Pb₂HfZrO₆ in P4mm, 1 + 1 superlattice; HSE06@PBE (remark: doubtful: the step to a band edge, which was taken from another method's bands, may not hold here); calculated band gap: 3.41 eV
Ti₂TaVMo₂ in Imm2, 1 + 1 superlattice; PET-OMAD-S (machine-learned potential); volume: 16.0 Å³/atom
SnPbSSe in Pmn2₁, 4 + 4 superlattice; LDA; energy of formation: -0.48 eV/atom
Sn₂S₃Te in C2; GLLB-SC (remark: doubtful); hole mass (harmonic mean over directions): 0.761 m_e